Task: estimate the DFT-LDA result for a neutral O-site vacancy (site 2 of 8) in GeO16Si6Sn (C2, #5) (24-atom host supercell, chemical potentials taken from the elemental phases) (remark: doubtful: it includes the strain energy of another functional's geometry).
Answer: defect formation enthalpy ΔH_f 5.45 eV

Q: What does GGA-PBEsol give for a neutral Ga vacancy (site 1 of 2) in Ga2Al3P4As (Cm) (30-atom cell, from the pure elements)?
A: The defect formation enthalpy ΔH_f is 4.64 eV.

Task: estimate the r²SCAN result for neutral Ge on the Si site (site 2 of 2) in ordered Ge0.5Si2.5N4 (I-4, #82) (28-atom host supercell, chemical potentials taken from the elemental phases) (remark: doubtful: it includes the strain energy of another functional's geometry).
Answer: defect formation enthalpy ΔH_f 2.47 eV

Q: What does MACE-MPA-0 (machine-learned potential) give for a neutral Pb self-interstitial in Bi4PbTe7 (P-3m1, #164) (36-atom host supercell, chemical potentials taken from the elemental phases) (remark: doubtful: it includes the strain energy of another functional's geometry)?
A: The defect formation enthalpy ΔH_f is 0.85 eV.